{"compound": "Cu8Sb", "space_group": "I4/mmm", "method": "r2SCAN", "formation energy per atom [eV atom⁻¹]": 0.1}
{"compound": "tetragonal Al7 Ba2 Ga1", "space_group": "#115", "method": "r2SCAN", "average Ba Bader charge [e]": 1.16, "average Ga Bader charge [e]": -0.98, "average Al Bader charge [e]": -0.19}
{"compound": "BaPdZnSi2", "space_group": "I-4m2", "method": "r2SCAN", "NN Si–Si separation [Å]": 2.54, "first-neighbor distance r(Pd–Si) [Å]": 2.56, "first-neighbor distance r(Zn–Si) [Å]": 2.56, "first-neighbor distance r(Ba–Si) [Å]": 3.36}
{"compound": "monoclinic B2 Gd1 Na3 O6", "space_group": "#14", "method": "r2SCAN", "calculated minimum direct band gap [eV]": 4.50}
{"compound": "trigonal In2 Rh3 Y1", "space_group": "#164", "method": "r2SCAN", "Y 4d PDOS at EF (states/eV/Y atom)": 0.22, "Rh 4d PDOS at EF (states/eV/Rh atom)": 0.32, "In 5s PDOS at EF (states/eV/In atom)": 0.013, "In 5p PDOS at EF (states/eV/In atom)": 0.22}
{"compound": "trigonal Cu1 Nb2 Se4", "space_group": "#156", "method": "r2SCAN+rVV10", "interband imaginary permittivity ε″ at 0.5 eV": 2.0, "interband imaginary permittivity ε″ at 0.75 eV": 8.0, "interband imaginary permittivity ε″ at 1 eV": 1.7, "interband imaginary permittivity ε″ at 1.25 eV": 0.46, "interband imaginary permittivity ε″ at 1.5 eV": 1.5, "interband imaginary permittivity ε″ at 2 eV": 6.9}
{"compound": "monoclinic Ag2 Sc1 Se4 Y1", "space_group": "#10", "method": "r2SCAN shifted to the HSE06 gap", "calculated absorption threshold measured from the band-gap energy [eV]": 0.58, "direct absorption edge (α = 10 μm⁻¹) [eV]": 2.88, "α at 589 nm (direct transitions only) [per μm]": 0.00, "maximum theoretical PV efficiency for a 0.5-micrometer-thick absorber (direct absorption only) [%]": 9.3}
{"compound": "AgCu2Se3", "space_group": "Cc", "method": "HSE06", "calculated band gap [eV]": 0.0}